With optB88-vdW//rev-vdW-DF2, we obtain for CH$_{3}$CH(CH$_{3}$)OH(ads) → CH$_{3}$CH(CH$_{3}$)O(ads) + H(ads) on Ru(0001) with 1.3 nm⁻² of preadsorbed hexafluoroacetylacetonate (1.59 nm² cell, hfac: hexafluoroacetylacetonate) (remark: the same calculation in rev-vdW-DF2 missed its lab check on clean surfaces' barriers; the barrier may be too high, as the path starts above the reactants' lowest state; any barrier to entering the layer is left out) an energy of the transition state relative to the gas-phase reactant of -0.42 eV. With optB88-vdW//rev-vdW-DF2, we obtain for the loss of one O atom from adsorbed MoOCl$_{3}$ to the Mo(110) surface, leaving MoCl$_{3}$* and O*, at an aluminum precoverage of 14.3 atoms per nm² (cell cross-section 1.12 nm^2) (remark: the same calculation in rev-vdW-DF2 missed its lab check on clean surfaces' barriers; further bonds break past the saddle) an energy of the transition state relative to the gas-phase reactant of -3.26 eV and an energy of the transition state less that on the clean surface, both relative to the gas of 1.49 eV. With optB88-vdW//rev-vdW-DF2, we obtain for the reaction Ni(iPr-dad)2* → Ni(iPr-dad)* + iPr-dad* on Ni/Si-terminated NiSi(111) precovered with 3.9 I per nm² (1.54 nm² cell, iPr-dad: 1,4-diisopropyl-1,4-diazabutadiene) (remark: the same calculation in rev-vdW-DF2 missed its lab check on clean surfaces' barriers; a lower path may have been missed; any barrier to entering the layer is left out) an energy of the transition state relative to the gas-phase reactant of -0.65 eV. With r²SCAN+rVV10//rev-vdW-DF2, we obtain for the dissociation of adsorbed IrH(PF$_{3}$)$_{4}$ into adsorbed Ir(PF$_{3}$)$_{4}$ and H on CO-precovered Ir(111) (5.6 CO per nm²) (cell cross-section 1.61 nm^2) (remark: the same calculation in rev-vdW-DF2 missed its lab check on clean surfaces' barriers; the barrier may be too high, as the path starts above the reactants' lowest state) an energy of the transition state relative to the gas-phase reactant of -0.01 eV. With r²SCAN+rVV10//rev-vdW-DF2, we obtain for the loss of one H atom from adsorbed HCOOH to the Rh(111) surface, leaving HCOO* and H*, at a fluorine precoverage of 9.9 atoms per nm² (cell cross-section 1.01 nm^2) (remark: the same calculation in rev-vdW-DF2 missed its lab check on clean surfaces' barriers; the barrier may be too high, as the path starts above the reactants' lowest state; any barrier to entering the layer is left out; the slab's lower magnetic state isn't used) an energy of the transition state relative to the gas-phase reactant of -0.24 eV.